DFT results

BaLaGaO4 (P21/m)
functional: r²SCAN
electron occupation of the 4s subshell per gallium atom: 0.5
occupied Ga 4s band center relative to the valence band maximum: -4.71 eV
electron occupation of the 4p subshell per gallium atom: 0.8
occupied Ga 4p band center relative to the valence band maximum: -2.59 eV
electron occupation of the 2p subshell per oxygen atom: 5.0
occupied O 2p band center relative to the valence band maximum: -1.44 eV

Au3In3Sb (R-3)
functional: r²SCAN
electron occupation of the 5d subshell per gold atom: 9.6
gold 5d band centre (filled states only, Fermi level at zero): -4.96 eV
electron occupation of the 5s subshell per indium atom: 1.4
indium 5s band centre (filled states only, Fermi level at zero): -5.12 eV
electron occupation of the 5p subshell per indium atom: 1.8
indium 5p band centre (filled states only, Fermi level at zero): -3.68 eV

Ba2NiPtO6 (P-3m1)
functional: r2SCAN+U
electron occupation of the 5p subshell per barium atom: 5.9
occupied Ba 5p band center relative to the valence band maximum: -11.29 eV
electron occupation of the 3d subshell per nickel atom: 8.0
occupied Ni 3d band center relative to the valence band maximum: -3.99 eV
electron occupation of the 5d subshell per platinum atom: 7.6
occupied Pt 5d band center relative to the valence band maximum: -3.64 eV

ZrMnCu4 (F-43m)
functional: r²SCAN
electron occupation of the 4d subshell per zirconium atom: 3.4
zirconium 4d band centre (filled states only, Fermi level at zero): -2.50 eV
electron occupation of the 3d subshell per manganese atom: 5.4
manganese 3d band centre (filled states only, Fermi level at zero): -3.48 eV
electron occupation of the 3d subshell per copper atom: 9.7
copper 3d band centre (filled states only, Fermi level at zero): -3.33 eV

MnIr3 (Pmmm)
functional: r²SCAN
electron occupation of the 3d subshell per manganese atom: 5.6
manganese 3d band centre (filled states only, Fermi level at zero): -3.07 eV
electron occupation of the 5d subshell per iridium atom: 7.9
iridium 5d band centre (filled states only, Fermi level at zero): -3.75 eV

Ba3Ca (P4/mmm)
functional: r²SCAN
electron occupation of the 5p subshell per barium atom: 6.0
barium 5p band centre (filled states only, Fermi level at zero): -14.63 eV

CsB5O8 (P21/c)
functional: r²SCAN
electron occupation of the 5p subshell per cesium atom: 6.0
occupied Cs 5p band center relative to the valence band maximum: -5.03 eV
electron occupation of the 2p subshell per boron atom: 1.1
occupied B 2p band center relative to the valence band maximum: -4.73 eV
electron occupation of the 2p subshell per oxygen atom: 4.9
occupied O 2p band center relative to the valence band maximum: -2.81 eV

Zr3Zn3Ga (Imm2)
functional: r²SCAN
electron occupation of the 4p subshell per gallium atom: 2.9
gallium 4p band centre (filled states only, Fermi level at zero): -2.74 eV

Fr2NaGaCl6 (Fm-3m)
functional: r2SCAN+rVV10
electron occupation of the 4s subshell per gallium atom: 0.9
occupied Ga 4s band center relative to the valence band maximum: -6.97 eV
electron occupation of the 4p subshell per gallium atom: 1.5
electron occupation of the 3p subshell per chlorine atom: 5.6
occupied Cl 3p band center relative to the valence band maximum: -1.15 eV

LaZr3 (P4/mmm)
functional: r²SCAN
electron occupation of the 5d subshell per lanthanum atom: 2.6
lanthanum 5d band centre (filled states only, Fermi level at zero): -1.26 eV
electron occupation of the 4f subshell per lanthanum atom: 0.2
lanthanum 4f band centre (filled states only, Fermi level at zero): -0.68 eV
electron occupation of the 4d subshell per zirconium atom: 3.0
zirconium 4d band centre (filled states only, Fermi level at zero): -1.32 eV

YNiC (P42/mmc)
functional: r²SCAN
electron occupation of the 4d subshell per yttrium atom: 2.0
electron occupation of the 3d subshell per nickel atom: 8.7
nickel 3d band centre (filled states only, Fermi level at zero): -2.41 eV
electron occupation of the 2p subshell per carbon atom: 3.5
carbon 2p band centre (filled states only, Fermi level at zero): -3.46 eV

Sc6PtAs2 (P-62m)
functional: r²SCAN
electron occupation of the 3d subshell per scandium atom: 1.9
scandium 3d band centre (filled states only, Fermi level at zero): -1.93 eV
electron occupation of the 5d subshell per platinum atom: 8.9
platinum 5d band centre (filled states only, Fermi level at zero): -4.08 eV
electron occupation of the 4s subshell per arsenic atom: 1.6
arsenic 4s band centre (filled states only, Fermi level at zero): -11.63 eV

CsHg3F9 (P6/mmm)
functional: r²SCAN
electron occupation of the 5p subshell per cesium atom: 6.0
cesium 5p band centre (filled states only, Fermi level at zero): -5.98 eV
electron occupation of the 5d subshell per mercury atom: 9.6
mercury 5d band centre (filled states only, Fermi level at zero): -4.78 eV
electron occupation of the 2p subshell per fluorine atom: 5.7
fluorine 2p band centre (filled states only, Fermi level at zero): -2.76 eV

Ta3W (Cmmm)
functional: r²SCAN
electron occupation of the 5d subshell per tantalum atom: 4.0
tantalum 5d band centre (filled states only, Fermi level at zero): -1.82 eV
electron occupation of the 5d subshell per tungsten atom: 5.0
tungsten 5d band centre (filled states only, Fermi level at zero): -2.25 eV

VFe4Pd (F-43m)
functional: r²SCAN
electron occupation of the 3d subshell per vanadium atom: 3.8
vanadium 3d band centre (filled states only, Fermi level at zero): -1.75 eV
electron occupation of the 3d subshell per iron atom: 6.7
iron 3d band centre (filled states only, Fermi level at zero): -2.62 eV
electron occupation of the 4d subshell per palladium atom: 9.3
palladium 4d band centre (filled states only, Fermi level at zero): -3.30 eV

PdV3S6 (P-1)
functional: r²SCAN
electron occupation of the 4d subshell per palladium atom: 8.8
palladium 4d band centre (filled states only, Fermi level at zero): -3.55 eV
electron occupation of the 3d subshell per vanadium atom: 3.7
vanadium 3d band centre (filled states only, Fermi level at zero): -2.40 eV
electron occupation of the 3p subshell per sulfur atom: 4.6
sulfur 3p band centre (filled states only, Fermi level at zero): -3.74 eV

Na3CeRh2Se6 (C2/m)
functional: r²SCAN
electron occupation of the 5d subshell per cerium atom: 1.9
electron occupation of the 4f subshell per cerium atom: 1.2
cerium 4f band centre (filled states only, Fermi level at zero): -0.38 eV
electron occupation of the 4d subshell per rhodium atom: 7.9
rhodium 4d band centre (filled states only, Fermi level at zero): -3.13 eV
electron occupation of the 4p subshell per selenium atom: 4.6

Ba2LaBiO6 (I4/m)
functional: r²SCAN
electron occupation of the 6s subshell per bismuth atom: 1.0
occupied Bi 6s band center relative to the valence band maximum: -7.82 eV
electron occupation of the 6p subshell per bismuth atom: 1.1
occupied Bi 6p band center relative to the valence band maximum: -3.27 eV
electron occupation of the 2p subshell per oxygen atom: 5.0
occupied O 2p band center relative to the valence band maximum: -1.25 eV

ZrTiBi (I4/mmm)
functional: r²SCAN
electron occupation of the 4d subshell per zirconium atom: 3.3
zirconium 4d band centre (filled states only, Fermi level at zero): -2.04 eV
electron occupation of the 3d subshell per titanium atom: 3.0
titanium 3d band centre (filled states only, Fermi level at zero): -1.44 eV
electron occupation of the 6s subshell per bismuth atom: 1.6
bismuth 6s band centre (filled states only, Fermi level at zero): -12.14 eV

BaZnGeO4 (P63)
functional: r²SCAN
electron occupation of the 4p subshell per germanium atom: 1.0
occupied Ge 4p band center relative to the valence band maximum: -3.50 eV
electron occupation of the 2p subshell per oxygen atom: 5.2
occupied O 2p band center relative to the valence band maximum: -1.90 eV

TbMn6Sn6 (P6/mmm)
functional: r²SCAN
electron occupation of the 5d subshell per terbium atom: 2.5
terbium 5d band centre (filled states only, Fermi level at zero): -2.51 eV
electron occupation of the 3d subshell per manganese atom: 5.7
manganese 3d band centre (filled states only, Fermi level at zero): -3.00 eV
electron occupation of the 5s subshell per tin atom: 1.5
tin 5s band centre (filled states only, Fermi level at zero): -7.73 eV

LaAu2AlGe (P4/nmm)
functional: r²SCAN
electron occupation of the 3p subshell per aluminum atom: 2.3
aluminum 3p band centre (filled states only, Fermi level at zero): -3.26 eV
electron occupation of the 4s subshell per germanium atom: 1.5
germanium 4s band centre (filled states only, Fermi level at zero): -8.81 eV
electron occupation of the 4p subshell per germanium atom: 3.0
germanium 4p band centre (filled states only, Fermi level at zero): -3.28 eV

Ba4LaPu3O12 (C2/m)
functional: r2SCAN+U
electron occupation of the 5p subshell per barium atom: 5.9
occupied Ba 5p band center relative to the valence band maximum: -12.13 eV
electron occupation of the 5d subshell per lanthanum atom: 1.3
occupied La 5d band center relative to the valence band maximum: -3.21 eV
electron occupation of the 4f subshell per lanthanum atom: 0.3
occupied La 4f band center relative to the valence band maximum: -2.23 eV

PbHgTeO6 (P-31c)
functional: r²SCAN
electron occupation of the 6s subshell per lead atom: 0.9
occupied Pb 6s band center relative to the valence band maximum: -7.16 eV
electron occupation of the 6p subshell per lead atom: 0.9
occupied Pb 6p band center relative to the valence band maximum: -3.65 eV
electron occupation of the 5d subshell per mercury atom: 9.9
occupied Hg 5d band center relative to the valence band maximum: -4.43 eV